Calculated properties

Nd4SbTe3 (I4/mmm) by DFT (r2SCAN) → V/N 32 A^3/atom
intermetallic LaRhIn2 (Cmcm) by r2SCAN+rVV10 → ΔHf -0.8 eV/atom
BaSrCuSi (R3m) by r2SCAN+rVV10 → V/N 33 A^3/atom
scandium vanadium oxide ScV2O6 (Cm), temperature: 300 by Boltzmann equation in r2SCAN+U (remark: without scattering by spins) → mean phonon thermal conductivity κph at 300 K calculated using r2SCAN with a Hubbard U correction 3.71 W m-1 K-1, lowest directional κL at 300 K (r2SCAN+U, phonon BTE) 2.49 W m-1 K-1, κL,max/κL,min at 300 K from the r²SCAN+U phonon BTE 1.86
silver chromium telluride AgCr2Te4 (Fd-3m) by DFT (r2SCAN) → compression modulus 55 GPa
intermetallic Mg5Ga2 (Ibam) by isotropic Eliashberg theory in r2SCAN → superconducting Tc within the isotropic approximation to Eliashberg theory 0.3 K
intermetallic CaRhSn2 (Cmcm) by DFT (r2SCAN) → V/N 22 A^3/atom
M-LiTa3O8 by hybrid DFT (HSE06) → computed direct band gap 5.11 eV, mass density 8.16 g/cc, E_hull (compound itself excluded from the hull) -5 meV per atom